Simulation summary

1T-PtSe2, (0001) biaxial strain, ε = -3% by optB88-vdW (remark: doubtful: it relaxed to a cell whose proportions differ from the given one's by over 8%) -> energy relative to the unstrained cell 17.63 meV/atom, mean in-plane stress, positive in tension -4.419 GPa
La2FeAlO6 [P4/mmm] by PET-OMat-S (machine-learned potential) -> lowest optical phonon at the zone centre (negative if imaginary) 73.92 cm⁻¹
SnSTe [P6_3mc], same cell size and shape as WSTe by r2SCAN+D3(BJ) -> density of states within about 0.2 eV of the Fermi level 0.548 states/eV per atom
Mn2AlAs [P2_1] by LAK -> density of states within about 0.2 eV of the Fermi level 0.512 states/eV per atom, spin polarisation near the Fermi level -14.34 %, largest spin moment on one atom 2.925 μB